Calculated properties

- β-trisilicon tetranitride (space group No. 176), N_i defect, charge +2, spin 1/2, about Cs symmetry, nucleus: N with 3 Si at 1.67 to 1.73 Å, 3.67 Å from the atom with the most spin: r2SCAN on HSE06 geometries CQ(¹⁴N) -2.07 MHz, net spin within the atom's Voronoi cell 0.025 electrons